Simulation summary

crystal	space group	case	method	workfunction [eV]
CdIn	R$\bar{3}$m	(01$\bar{1}$2) face	r2SCAN+rVV10	4.00
Al$_2$Ca$_5$Sb$_6$	Pbam	(041) face	DFT (r2SCAN)	4.22
C$_3$Tc$_2$Zr$_2$	C2/m	(201) face	DFT (PBEsol)	4.21
WC-type BRu	-	(11$\bar{2}$0) face	DFT (r2SCAN)	4.29
Ir2As	Fm-3m	(210) surface	DFT (r2SCAN)	5.20
Ba$_4$O$_{19}$Re$_6$	I23	(100) face	DFT (r2SCAN)	3.25
Ga$_3$Tb	P6$_3$/mmc	(20$\bar{2}$1) face	DFT (r2SCAN)	4.06
Ge$_3$Nb$_2$Zr$_3$	P6$_3$/mcm	(0001) face	DFT (r2SCAN)	3.50
Nb$_3$W	Cmme	(010) face	DFT (r2SCAN)	4.61
Hf$_2$Pt$_3$TiZn$_3$	Cmcm	(190) face	DFT (r2SCAN)	4.22
FeB-type GeZr	-	(001) face	DFT (r2SCAN)	3.77
NaTe$_4$V$_2$	C2/m	(40$\bar{1}$) face	DFT (PBEsol)	3.87